Calculated properties

We ran PBEsol (partly with r2SCAN force constants) + T-matrix and Boltzmann transport on a carbon dopant on an aluminum site in zinc-blende aluminium phosphide (charge state +1, free-carrier scattering neglected, defect concentration 1 × 10²⁰ cm⁻³, T = 300 K, RTA) (remark: the same calculation in r2SCAN missed its lab check on dopants that give free carriers; the defect's scattering is probably a little low) and found that its phonon frequency at 50% cumulative lattice thermal conductivity is 2.1 THz and its MFP below which phonons contribute 50% of the lattice thermal conductivity is 440 nm.
We ran r2SCAN+rVV10 on the reaction O-SiH2I* + H → O-SiHI* + H2 (hydrogen abstraction by a radical; following O-H* + SiH2I2 → O-SiH2I* + HI; the grafted Si is bonded to one O of the surface) on (101) surface of α-cristobalite SiO2 with 4.9 Q³ silanols per nm² (1.63 nm² surface cell) (remark: not checked against measurements) and found that its reaction energy from separated reactants to separated products is -0.75 eV, its relative energy of the adsorbed product state before desorption (separated reactants = 0) is -0.84 eV and its energy change on desorption of the product molecule (adsorbed → gas) is 0.09 eV.
When a vacancy of Ga in β-Ga2O3 (space group C2/m) (on the Ga site with 4 O neighbours at a mean 1.84 Å, net spin 2 μB at charge -1 and 1 μB at charge -2, in a metastable form at charge -1) is calculated with r2SCAN meta-GGA (remark: one charge is never the lowest (negative U); the host also self-traps holes; from an extrapolated curve; such barriers missed their lab check, and real ones can be far lower), the hole capture barrier E_b (classical, CCD, initial charge state q = -2) is 0.02 eV and the Marcus-theory energy barrier to hole capture, initial charge -2 is 0.00 eV.
We ran ωB97M-V//ωB97X-D3(BJ) on gaseous C4F7O (SMILES F[C]1OC(F)(F)C(F)(F)C1(F)F) (remark: not checked against measurements) and found that its adiabatic IP is 8.20 eV.
We ran transition-state theory on rev-vdW-DF2//r2SCAN+rVV10 on MoCl5 adsorbed on a full inhibitor layer of thiophene (bound by thiophene → C4H4S*; 2.7 per nm²) on clean (110) facet of W (1.48 nm² surface unit cell) (remark: not checked against measurements; the adsorbed precursor is ionized, so this holds only at about one per cell; with estimated vibrations) and found that its Arrhenius parameter E_a of molecular desorption at 400 °C is 1.35 eV, its log10 of the first-order rate constant for molecular desorption in s⁻¹ at 250 °C is 3.8, its log10 of the first-order rate constant for molecular desorption in s⁻¹ at 400 °C is 6.8 and its log10 of the first-order rate constant for molecular desorption in s⁻¹ at 550 °C is 8.6.
When the breaking of the B-O bond of [B(OH)3-OH]⁻ with HF as the aqueous etchant (dissociative mechanism, 3 additional explicit waters, etchant concentration 1 mol/L) is calculated with ωB97M-V/SMD//B3LYP-D4 (remark: this method missed its lab check; the change with temperature is unreliable), the Gibbs free energy barrier at 80 °C (largest rise from the reactants or any preceding minimum) is 24.9 kJ/mol and the per-bond log10 TST rate (rate in s⁻¹) for 1 M etchant at T = 80 °C is 9.2.
When hydrogen at an interstitial site neighboring a nitrogen dopant on an oxygen site in monoclinic hafnia (O site surrounded by 3 Hf atoms averaging 2.08 Å away, m_tot(q = +1) = 1 μB, m_tot(q = 0) = 0 μB) is calculated with HSE06 hybrid DFT (remark: one charge is never the lowest (negative U); the host also self-traps holes; such barriers missed their lab check, and real ones can be far lower), the hole capture barrier E_b (classical, CCD, initial charge state q = 0) is 0.00 eV and the Marcus-theory energy barrier to hole capture, initial charge 0 is 0.00 eV.
When O_i in a melt-quenched a-InGaZnO4 model, dT/dt = -270 K/ps during the quench (at a site where it rests at charge 0 as a peroxide ion, with O bonded to Zn at 2.00 Å, In at 2.07 Å, Ga at 2.30 Å, and O bonded to Ga at 1.95 Å, In at 2.31 Å, In at 2.56 Å, Fermi level at the conduction band minimum, against ½O2) is calculated with r2SCAN meta-GGA (remark: a learned potential made the glass; not checked against measurements, and a related check on crystals missed; one site in one model; includes a lasting rearrangement of the glass), the formation energy at charge -2 is -0.88 eV.
We ran scalar-relativistic ωB97M-V on an isolated pair of neutral He and In atoms (lowest electronic state found, classical scattering by the repulsive part of the potential, by centre-of-mass energy) (remark: not checked against measurements) and found that its momentum transfer cross-section σ_mt at a collision energy of 100 eV is 1.75 Å², its momentum transfer cross-section σ_mt at a collision energy of 300 eV is 0.854 Å², its momentum transfer cross-section σ_mt at a collision energy of 1000 eV is 0.352 Å² and its momentum transfer cross-section σ_mt at a collision energy of 3000 eV is 0.130 Å².
When the reaction NH3* + I* → NH2* + HI* on Cu(111) is calculated with rev-vdW-DF2 (remark: not checked against measurements), the reaction energy at infinite separation of the adsorbed species is 2.14 eV.
We ran r2SCAN+rVV10 on the etch step (*Ge)2(*SiH)GeH + HF(g) → (*Ge)2GeHF + *SiH2 (HF breaking the Ge-Si dimer bond) on Si0.5Ge0.5(100)-(2×1), with one H on each dimer atom (1.22 nm² cell) (remark: one random arrangement of the alloy) and found that its r(Ge-F) at the TS, bond formed is 2.25 angstrom, its r(Si-H) at the TS, bond formed is 2.03 angstrom, its F-H separation at the saddle point (bond broken in the reaction) is 1.01 angstrom, its Ge-Si separation at the saddle point (bond broken in the reaction) is 3.30 angstrom and its minimum possible magnitude of the TS imaginary frequency is 244 cm-1.
We ran scalar-relativistic CCSD(T) on an isolated pair of neutral Li and Mg atoms (lowest electronic state found, relative to the separate atoms) (remark: not checked against measurements) and found that its interaction energy ΔE_int at 0.6 Å is 85.86 eV, its interaction energy ΔE_int at 0.7 Å is 52.66 eV, its interaction energy ΔE_int at 0.8 Å is 33.56 eV, its interaction energy ΔE_int at 0.9 Å is 22.42 eV, its interaction energy ΔE_int at 1 Å is 15.75 eV and its interaction energy ΔE_int at 1.1 Å is 11.61 eV.
We ran DFT-LDA on V-substituted orthorhombic Pca2_1 Hf0.5Zr0.5O2 (V on 12.5% of cation sites) compensated by vacancies on 3.12% of cation sites (zero external stress, one Zr14Hf13V4O64 SQS supercell, one domain, index 1 for the long axis and 3 for the polar axis, pointing along P relative to fluorite) (remark: not checked against measurements; uncertain, as one strain is very soft) and found that its piezoelectric charge coefficient (d33) is -3.1 pm/V, its piezoelectric charge coefficient (d31) is -10.9 pm/V, its piezoelectric charge coefficient (d32) is -6.6 pm/V, its piezoelectric charge coefficient (d15) is -8.9 pm/V and its piezoelectric charge coefficient (d24) is 0.7 pm/V.
We ran transition-state theory on RPBE//r2SCAN+rVV10 on the reaction GeH4(g) → GeH3* + H* (dissociative adsorption; GeH3 goes to the Ge atom and H to the Sn atom) at the two atoms of one dimer (bare Ge and bare Sn) on otherwise H-saturated Ge(001)(2×1) (surface cell area 2.56 nm²) (remark: r2SCAN+rVV10 missed its lab check on barriers) and found that its log10 of the gas-surface reaction rate in s⁻¹ per free site at a reactant gas pressure of 1 Torr and 300 °C is -6.9, its log10 of the gas-surface reaction rate in s⁻¹ per free site at a reactant gas pressure of 1 Torr and 400 °C is -5.4 and its log10 of the gas-surface reaction rate in s⁻¹ per free site at a reactant gas pressure of 1 Torr and 500 °C is -4.3.
When the reaction Cl* + H* → HCl(g) (recombinative desorption) at the two atoms of one dimer (Si-Cl and Si-H) on otherwise Cl-saturated Si(001)(2×1) (surface cell area 2.36 nm²) is calculated with r2SCAN+rVV10 (remark: this method missed its lab check on barriers; the saddle may be that of another motion), the activation energy is 2.61 eV, the reverse activation energy from the adsorbed products is 0.13 eV and the overall reaction barrier, maximum energy rise from any state to a subsequent state, including product desorption is 3.04 eV.
We ran PBE0-D3(BJ)/SMD//B3LYP-D4 on the aqueous oxidation of the Ge-Si bond of GeH-Si at a corner of a ten-atom cage cut from silicon and capped with H, as on a (111) face, with Si elsewhere (a cluster model of SiGe) by HO2⁻ (3 further explicit waters, etchant at 1 mol/L, multistep oxidation) (remark: this method missed its lab check) and found that its ΔG(separated reactants → reactant complex) at 25 °C is 35.4 kJ/mol, its free energy of the Si–O bond-forming transition state TS1 relative to the isolated reactants at 25 °C is 45.5 kJ/mol, its free energy ΔG_int at 25 °C of the reaction intermediate prior to bond scission relative to the free reactants is 10.5 kJ/mol, its Gibbs energy of the second transition state relative to the separated reactants (Ge-O forms, Ge-Si breaks and O-O breaks, 25 °C) is 38.7 kJ/mol and its Gibbs free energy of the product complex relative to the separated reactants at 25 °C is -366.9 kJ/mol.